{"formula": "LiSnSb", "sg": "F-43m, #216", "case": "wavelength: 250, thickness: 10", "xc": "GGA-PBEsol", "reflectivity difference ΔR between polarisations at λ = 250 nm [points]": 0}